{"compound": "Cu2ZnSiTe4", "space_group": "I-4", "system": "temperature: 600, doping: 20", "method": "scattering in proportion to the density of states in r²SCAN with spin-orbit coupling", "Seebeck coefficient at 600 K and an electron concentration of 10²⁰ cm⁻³ with a scattering rate proportional to the density of states [μV K⁻¹]": -65, "Seebeck coefficient α at 600 K for 10²⁰ cm⁻³ hole doping with relaxation time τ ∝ 1/DOS [μV K⁻¹]": 99}